Calculated properties

At the HSE06 on r2SCAN geometries level, an O atom (bonded to 1 In and 2 Ga; 2.75 Å from the defect) at an O vacancy (charge +2; the missing O was bonded to 3 In and 1 Ga; nearest metals Ga at 2.1 Å, In at 2.3 Å, In at 2.6 Å, In at 2.6 Å and Ga at 3.3 Å) in amorphous InGaZnO4 of low density (5.53 g/cm³) (remark: such values missed their lab check; a learned potential made the glass; includes a lasting rearrangement of the glass) shows a NQCC C_Q for ¹⁷O of 5.73 MHz.

At the HSE06 on r2SCAN geometries level, an O atom (bonded to 2 In and 1 Ga at 1.81 to 2.15 Å) in amorphous InGaZnO_x (In/Ga/Zn molar ratio 3/2/1) (melt-quench model no. 2, without defects) (remark: such values missed their lab check; a learned potential made the glass) shows a NQCC C_Q for ¹⁷O of 4.39 MHz.